DFT results

According to rev-vdW-DF2, the band of the bend of OH bonded to Si (mixed with the Si-O stretch of OH bonded to Si; the lower in wavenumber of 2 such; one mode per cell) at the reacting site before the step O-H* + O-Hf(C5H5)(NMe2)2* → (O)2Hf(C5H5)(NMe2)* + HNMe2 (earlier: HfCp(NMe2)3 binds at O-H and loses NMe2 as HNMe2) on amorphous SiO2 slab bearing 4.1 OH per square nanometer of surface (1.5 nm² per periodic cell) (remark: not checked against measurements; one small patch, and a learned potential made the glass) has an infrared intensity (per cell, field normal to the surface) of 11 km/mol.